DFT results

PBEsol predicts that ScY2AlN4 in Cmmm has a calculated band gap of 0.30 eV.